First-principles data

rhombohedral Sb (R3̄m) / PBE / density 6.361 g/cm3 / average nearest-neighbor distance 2.954 Å / unit-cell edge length a 4.377 Å / cell length c 11.49 Å / Sb-site bond length averaged over the 3 nearest neighbours 2.954 Å [observed: density 6.68 g/cm³ (α), a = 4.307, c = 11.273 Å (rhombohedral, hexagonal axes)]
HfTi2CN2 (P3m1) / PBEsol / density 8.475 g/cm3 / average nearest-neighbor distance 2.152 Å / unit-cell edge length a 3.082 Å / cell length c 7.484 Å / Ti-site bond length averaged over the 6 nearest neighbours 2.147 Å